Computed values

r2SCAN+rVV10 predicts that the (011) CsZnInAs₂ surface in Pnma, #62 has a surface formation energy of 0.59 J m⁻².

r2SCAN gives the (110) surface of YW4C4 in I4/m a surface formation energy of 2.23 J m⁻².

r2SCAN+rVV10 gives Ca3AgHgN3 in I4mm a shear elastic modulus of 48 GPa and an E-modulus of 122 GPa.

HSE06 predicts that CdPtO₃ in Cmcm, #63 has a net magnetic moment μ of 0.00 μB per atom.

r2SCAN+rVV10 predicts that CdInGaSnP₄ in P222, #16 has a bulk modulus K of 73 GPa.

r2SCAN+rVV10 predicts that Ta₁₀Sb₅As₂Te in Pm, #6 has a volume of 20.2 Å³ per atom.

r2SCAN gives PbTi₂SnW₂O₁₂ in P1, #1 an enthalpy of formation of -2.46 eV atom⁻¹.

HSE06 gives Lu2W3O12 in Pbcn a computed VBM–CBM gap of 6.23 eV.

a photodiode's simulation (drift-diffusion, with HSE06's gap and AMSET on r2SCAN's bands) predicts that spinel CdIn₂S₄ (wavelength: 355, thickness: 2000, diameter: 50, bias: 3, gap: HSE06, bands: semilocal) has a photodiode f_3dB of 10.87 GHz, a quantum efficiency at a wavelength of 355 nm of 100 %, a product of 3 dB bandwidth and QE of 10.87 GHz and a saturation photocurrent density of 650.3 A/cm².

r2SCAN+D4 gives HfGeTe in P4/nmm, #129 a shear elastic modulus of 38 GPa and an E-modulus of 89 GPa.

r2SCAN gives Sc3Co4Ag in Im-3m a bulk modulus K of 102 GPa.

r2SCAN gives In₂MoS₂ in P6₃/mmc, #194 an rms group velocity of electrons at the Fermi energy of 11.03 10⁵ m/s, an ωp (E ∥ a) of 7.55 eV, a ħω_p,b of 7.55 eV, a plasma frequency along the c axis of 2.75 eV and a r2SCAN Drude plasma frequency averaged in the layer plane of 7.55 eV.

r2SCAN gives NaTaSe₂ in P6₃/mmc, #194 (temperature: 300) a max. principal κL (300 K, BTE, r2SCAN) of 10.95 W/(m·K), an average lattice thermal conductivity κL at 300 K without isotope scattering (Boltzmann transport equation, r2SCAN) of 8.59 W/(m·K), a four-phonon scattering fraction for heat-carrying modes at 300 K from the Boltzmann transport equation with r2SCAN of 6.3 %, a cutoff MFP giving half of the total lattice thermal conductivity at 300 K by the BTE with the r2SCAN meta-GGA of 32.7 nm, a lattice thermal conductivity along the a axis at 300 K from the Boltzmann transport equation with r2SCAN of 10.95 W/(m·K) and a r2SCAN lattice thermal conductivity κL in the b direction at 300 K from the phonon Boltzmann equation of 10.95 W/(m·K).

G0W0@r2SCAN, before the exciton predicts that C₁₆H₂₀B₂N₂ in P1̄, #2 has a computed G0W0 band gap without excitonic effects of 3.63 eV.

r2SCAN with spin-orbit coupling predicts that CdZn₂BeTe₄ in P4̄m2, #115 has an energy gap from the r2SCAN meta-GGA with spin-orbit interaction of 1.66 eV.

Experiment gives ZnSnP2 (chalcopyrite, I-42d) a density of 4.52 g/cm³ (298 K, X-ray). r2SCAN+rVV10 gives ZnSnP₂ in P4̄m2, #115 a volumetric mass density of 4.57 g/cm3 and a cohesion energy of 3.32 eV atom⁻¹.